DFT results

We ran r2SCAN+U+rVV10 on the (0001) surface of Cr18Si5O33(CH3)5(BO3) [P3, trigonal] and found that its specific surface energy is 0.1 J/m2.

We ran r²SCAN on a (110)-oriented Ti4Re2O surface [Fd-3m, cubic] and found that its specific surface energy is 2.3 J/m2.

We ran r2SCAN+rVV10 on the (111) surface of CaSnTeSe [P4/mmm] and found that its specific surface energy is 0.5 J/m2.

When a (201)-oriented BiNb7Mo4O32 surface [P1, triclinic] is calculated with r²SCAN (remark: may be polar), the specific surface energy is 0.7 J/m2.

When a (321)-oriented Sc4Cu3Ag surface [Im-3m, cubic] is calculated with r²SCAN, the specific surface energy is 1.4 J/m2.

When a (321)-oriented Ba6Zn6ZrS14 surface [I4/mcm, tetragonal] is calculated with r²SCAN (remark: perhaps lowered by a distortion), the specific surface energy is 0.6 J/m2.

We ran r²SCAN on a (001)-oriented Li4Sc3Zr7Ir8Cu3Sn6Sb4 surface [P2, monoclinic] (remark: may be polar) and found that its specific surface energy is 1.4 J/m2.

We ran r²SCAN on a (001)-oriented Ba2Ag2ZnO2Se2 surface [Cmce, orthorhombic] and found that its specific surface energy is 0.7 J/m2.

When a (01-18)-oriented In3Te2 surface [R-3m, rhombohedral] is calculated with RPBE (remark: perhaps lowered by a distortion), the specific surface energy is 0.1 J/m2.

When a (331)-oriented half-Heusler LiGaSn surface [F-43m, cubic] is calculated with r²SCAN, the specific surface energy is 0.8 J/m2.

We ran r²SCAN on the (10-13) surface of TbCoP [P63/mmc] (no spin) and found that its specific surface energy is 1.6 J/m2.

We ran r²SCAN on the (112) surface of TlSr2TaO6 [P21/c] and found that its specific surface energy is 1.1 J/m2.

When a (100)-oriented CuAl2PN4 surface [Pmc2_1, orthorhombic] is calculated with r²SCAN, the specific surface energy is 2.2 J/m2.

When the (011) surface of YHf2GaN [Cmcm] is calculated with r²SCAN, the specific surface energy is 1.7 J/m2.

We ran r²SCAN on a (10-14)-oriented Mg13InTe7Se7 surface [R3, rhombohedral] (remark: may be polar) and found that its specific surface energy is 0.6 J/m2.

We ran r²SCAN on a (011)-oriented Zr3Ti2Si3 surface [Pnma, orthorhombic] and found that its specific surface energy is 1.9 J/m2.